compound  symmetry  system  method  result  lab value
Co-Be compound CoBe3  I4/mmm, no. 139  double counting: fixed, kelvin: 600  r²SCAN+DMFT at 600 K with a fixed double counting, paramagnetic  PM-state E_gap (DMFT) 0.0 eV  -
zirconium manganese germanide (ZrMnGe2)  Pbam, no. 55  u: 6.3, j: 0.95, double counting: fixed, kelvin: 600  r²SCAN+DMFT at 600 K with U = 6.3 eV, J = 0.95 eV and a fixed double counting, paramagnetic  PM-state E_gap (DMFT) 0.0 eV; largest PM-state long-lived site magnetic moment along one axis calculated with DMFT 2.66 μB; maximum instantaneous local moment along a single axis (DMFT) 3.10 μB  -
V5Mn6Ga  Immm  double counting: fixed, kelvin: 600  r²SCAN+DMFT at 600 K with a fixed double counting, paramagnetic  PM-state E_gap (DMFT) 0.0 eV; largest PM-state long-lived site magnetic moment along one axis calculated with DMFT 0.49 μB; maximum instantaneous local moment along a single axis (DMFT) 1.99 μB  -
CuV5O12  C2  double counting: fixed, kelvin: 600  r²SCAN+DMFT at 600 K with a fixed double counting, paramagnetic  PM-state E_gap (DMFT) 0.0 eV; largest PM-state long-lived site magnetic moment along one axis calculated with DMFT 1.80 μB; maximum instantaneous local moment along a single axis (DMFT) 2.08 μB  -
D019 Co3Pt  -  double counting: fixed, kelvin: 600  r²SCAN+DMFT at 600 K with a fixed double counting, paramagnetic  PM-state E_gap (DMFT) 0.0 eV  -
gadolinium nickel oxide (GdNi7O12)  Im-3, no. 204  double counting: following, kelvin: 600  r²SCAN+DMFT at 600 K, paramagnetic  PM-state E_gap (DMFT) 0.0 eV; largest PM-state long-lived site magnetic moment along one axis calculated with DMFT 1.07 μB; maximum instantaneous local moment along a single axis (DMFT) 1.37 μB  -
fct CoPt  -  double counting: fixed, kelvin: 600  r²SCAN+DMFT at 600 K with a fixed double counting, paramagnetic  PM-state E_gap (DMFT) 0.0 eV  CoPt (phase not stated): band gap = 0 eV (metallic, no gap)
vanadium manganese silicide (V2MnSi6)  C222, no. 21  double counting: fixed, kelvin: 600  r²SCAN+DMFT at 600 K with a fixed double counting, paramagnetic  PM-state E_gap (DMFT) 0.0 eV  -
CsFe4As2  R-3m  double counting: fixed, kelvin: 600  r²SCAN+DMFT at 600 K with a fixed double counting, paramagnetic  PM-state E_gap (DMFT) 0.0 eV; largest PM-state long-lived site magnetic moment along one axis calculated with DMFT 2.06 μB; maximum instantaneous local moment along a single axis (DMFT) 2.46 μB  -
CaFe4B4  P42/n  double counting: fixed, kelvin: 600  r²SCAN+DMFT at 600 K with a fixed double counting, paramagnetic  PM-state E_gap (DMFT) 0.0 eV  -
Mn6Si2B  P-62m, no. 189  double counting: fixed, kelvin: 600  r²SCAN+DMFT at 600 K with a fixed double counting, paramagnetic  PM-state E_gap (DMFT) 0.0 eV; maximum instantaneous local moment along a single axis (DMFT) 2.76 μB  -
thorium manganese silicide (ThMn2Si2)  I4/mmm, no. 139  double counting: fixed, kelvin: 600  r²SCAN+DMFT at 600 K with a fixed double counting, paramagnetic  PM-state E_gap (DMFT) 0.0 eV; largest PM-state long-lived site magnetic moment along one axis calculated with DMFT 2.24 μB; maximum instantaneous local moment along a single axis (DMFT) 2.80 μB  -
Hf-Mn compound Hf2Mn  Fd-3m, no. 227  double counting: fixed, kelvin: 600  r²SCAN+DMFT at 600 K with a fixed double counting, paramagnetic  PM-state E_gap (DMFT) 0.0 eV; mass enhancement m*/m from DFT+DMFT 1.35; Sommerfeld constant per formula unit calculated within DMFT 4.8 mJ/(mol K²); largest PM-state long-lived site magnetic moment along one axis calculated with DMFT 0.46 μB; maximum instantaneous local moment along a single axis (DMFT) 2.13 μB  -
manganese gallium silicide (Mn2Ga2Si)  P-3m1, no. 164  double counting: fixed, kelvin: 600  r²SCAN+DMFT at 600 K with a fixed double counting, paramagnetic  PM-state E_gap (DMFT) 0.0 eV  -
Co-Ga compound Co8Ga  I4/mmm, no. 139  double counting: fixed, kelvin: 600  r²SCAN+DMFT at 600 K with a fixed double counting, paramagnetic  PM-state E_gap (DMFT) 0.0 eV; largest PM-state long-lived site magnetic moment along one axis calculated with DMFT 0.61 μB; maximum instantaneous local moment along a single axis (DMFT) 1.54 μB  -
hafnium cobalt germanide (HfCoGe)  Pnma, no. 62  double counting: fixed, kelvin: 600  r²SCAN+DMFT at 600 K with a fixed double counting, paramagnetic  PM-state E_gap (DMFT) 0.0 eV; mass enhancement m*/m from DFT+DMFT 1.35; largest PM-state long-lived site magnetic moment along one axis calculated with DMFT 0.25 μB  -